{"formula": "PdZrF6", "sg": "R-3", "xc": "r2SCAN and HSE06", "max. polar LO freq. [cm^-1]": 639}
{"formula": "layered LiRhO2", "xc": "r2SCAN", "max. polar LO freq. [cm^-1]": 627}
{"formula": "RbV5S8", "sg": "Cm", "xc": "r2SCAN+U and HSE06", "max. polar LO freq. [cm^-1]": 406}
{"formula": "Sr3LaMnCrO8", "sg": "Amm2", "xc": "r2SCAN+U and HSE06", "max. polar LO freq. [cm^-1]": 790}
{"formula": "K3V3O8", "sg": "P-3m1", "xc": "r2SCAN+U and HSE06", "max. polar LO freq. [cm^-1]": 1011}
{"formula": "AgFe(SO4)2", "sg": "C2/m", "xc": "r2SCAN+U and HSE06", "max. polar LO freq. [cm^-1]": 1277}
{"formula": "Zn3MnO4", "sg": "Pmn21", "xc": "r2SCAN+U and HSE06", "max. polar LO freq. [cm^-1]": 584}
{"formula": "BaSrAuBi", "sg": "F-43m", "xc": "r2SCAN and r2SCAN+rVV10", "max. polar LO freq. [cm^-1]": 115}
{"formula": "Ce2O2Te", "sg": "I4/mmm", "xc": "r2SCAN+U and HSE06", "max. polar LO freq. [cm^-1]": 530}
{"formula": "chalcopyrite LiInSe2", "xc": "r2SCAN and r2SCAN+rVV10", "max. polar LO freq. [cm^-1]": 369}
{"formula": "Ca2TaVO6", "sg": "P21/c", "xc": "r2SCAN+U and HSE06", "max. polar LO freq. [cm^-1]": 783}
{"formula": "Sr2Mn2OSe2F2", "sg": "I4/mmm", "xc": "r2SCAN and HSE06", "max. polar LO freq. [cm^-1]": 500}